Relaxed structures from a DFT study of Ru(EtCp)2 adsorbed on a free monolayer of WSe2

They can include metastable forms and reference structures, such as a clean host or a free molecule. Learned potentials proposed many of the starting structures, and made any amorphous part.

A slab (C14H18RuSe32W16), relaxed in r2SCAN+rVV10 with the first atom held:
81
Lattice="13.1999 0 0 -6.5999 11.4314 0 0 0 27" pbc="T T F"
Se 1.65 0.953 5
Se 4.949 0.954 5.002
Se 8.249 0.952 5.001
Se 11.55 0.952 5
Se 0.002 3.811 4.997
Se 3.301 3.811 5.002
Se 6.598 3.811 5.001
Se 9.899 3.81 4.996
Se -1.65 6.671 4.995
Se 1.651 6.67 4.999
Se 4.95 6.668 5
Se 8.249 6.67 4.998
Se -3.3 9.53 4.999
Se 0 9.528 5
Se 3.3 9.528 5.002
Se 6.599 9.528 5.001
W 0 1.905 6.663
W 3.299 1.906 6.667
W 6.6 1.906 6.666
W 9.9 1.905 6.663
W -1.651 4.764 6.659
W 1.651 4.765 6.664
W 4.95 4.764 6.667
W 8.25 4.763 6.662
W -3.3 7.623 6.661
W 0 7.622 6.662
W 3.301 7.622 6.664
W 6.599 7.622 6.664
W -4.951 10.48 6.665
W -1.649 10.48 6.665
W 1.65 10.479 6.667
W 4.95 10.48 6.666
Se 1.648 0.953 8.332
Se 4.95 0.953 8.331
Se 8.251 0.954 8.331
Se 11.549 0.955 8.33
Se -0.001 3.811 8.323
Se 3.298 3.812 8.332
Se 6.602 3.812 8.33
Se 9.901 3.812 8.325
Se -1.651 6.668 8.323
Se 1.652 6.672 8.328
Se 4.95 6.67 8.331
Se 8.25 6.669 8.323
Se -3.3 9.529 8.328
Se -0.001 9.524 8.332
Se 3.3 9.527 8.331
Se 6.6 9.526 8.332
H -0.059 5.764 10.634
H -3.254 7.61 10.622
H -1.78 3.652 11.027
H 8.966 5.066 10.994
H 0.524 2.631 11.193
H 6.927 6.544 11.192
H -0.737 1.426 11.484
H 6.52 4.845 11.469
C -0.094 5.751 11.713
C -3.256 7.57 11.701
C -0.282 2.34 11.871
C 7.085 5.693 11.861
C -1.315 3.462 12
C 8.575 5.363 11.974
H 0.987 7.631 12.275
H -2.188 9.452 12.278
C -0.705 4.728 12.507
C 9.363 6.523 12.488
H 8.714 4.503 12.636
C 0.462 6.738 12.581
C -2.694 8.547 12.577
H 11.08 3.149 12.672
H 0.169 2.113 12.839
H 6.671 5.959 12.835
Ru -1.695 6.633 12.9
C -0.512 5.094 13.879
C 0.204 6.33 13.925
C -3.63 6.87 13.862
C -2.926 8.113 13.918
H -0.851 4.525 14.732
H 9.244 6.287 14.711
H 0.497 6.862 14.817
H -2.625 8.631 14.816

A slab (C14H18RuSe32W16), relaxed in r2SCAN+rVV10 with the first atom held:
81
Lattice="13.1999 0 0 -6.5999 11.4314 0 0 0 27" pbc="T T F"
Se 1.65 0.953 5
Se 4.948 0.951 5.003
Se 8.247 0.95 5
Se 11.549 0.95 5
Se 0 3.808 5
Se 3.298 3.808 5.002
Se 6.596 3.807 5
Se 9.899 3.807 4.997
Se -1.651 6.667 4.996
Se 1.649 6.667 5.001
Se 4.946 6.666 5.001
Se 8.247 6.667 4.996
Se -3.302 9.527 4.998
Se -0.002 9.525 5
Se 3.298 9.524 5.002
Se 6.597 9.525 4.999
W -0.002 1.903 6.665
W 3.298 1.903 6.668
W 6.598 1.903 6.667
W 9.898 1.901 6.663
W -1.651 4.761 6.661
W 1.649 4.762 6.666
W 4.948 4.761 6.666
W 8.247 4.761 6.66
W -3.302 7.619 6.659
W -0.002 7.619 6.663
W 3.297 7.619 6.667
W 6.597 7.619 6.662
W -4.954 10.478 6.663
W -1.651 10.477 6.665
W 1.648 10.477 6.665
W 4.948 10.477 6.665
Se 1.647 0.95 8.331
Se 4.948 0.95 8.333
Se 8.249 0.951 8.331
Se 11.548 0.952 8.331
Se -0.001 3.808 8.329
Se 3.298 3.809 8.332
Se 6.6 3.811 8.33
Se 9.897 3.808 8.322
Se -1.654 6.667 8.325
Se 1.646 6.667 8.332
Se 4.949 6.667 8.33
Se 8.248 6.666 8.323
Se -3.305 9.524 8.324
Se -0.001 9.524 8.33
Se 3.298 9.525 8.331
Se 6.598 9.523 8.328
H -1.703 4.819 10.618
H -1.786 8.508 10.699
H 8.782 5.113 10.974
H -4.482 7.986 10.992
H 9.159 2.619 11.144
H -4.303 10.487 11.207
H 7.46 3.033 11.406
H 7.233 9.95 11.476
C -1.749 4.815 11.696
C 8.469 3.141 11.811
C -1.853 8.46 11.776
C 8.859 4.615 11.947
C -4.949 9.907 11.871
C -4.457 8.461 11.978
H 0.41 4.878 12.292
H 0.293 8.523 12.416
C 10.249 4.771 12.473
C -3.07 8.385 12.528
C -0.629 4.844 12.582
H 8.155 5.124 12.613
H 8.065 7.886 12.616
C -0.752 8.472 12.684
H 8.504 2.639 12.78
H -4.942 10.393 12.848
Ru -1.863 6.61 12.928
C -2.558 4.768 13.851
C -1.131 4.814 13.919
C -2.705 8.356 13.913
C -1.28 8.408 14.01
H 9.967 4.734 14.694
H -3.396 8.307 14.741
H -0.538 4.825 14.82
H -0.704 8.4 14.922
